## substitutional Mn on the Al site at the Σ7(321)[-111] symmetric tilt grain boundary in CsCl-type NiAl, GB solute coverage = 3.26 atoms nm⁻²
DFT (PBEsol) results
Mn dopant magnetic moment: 3.43 μB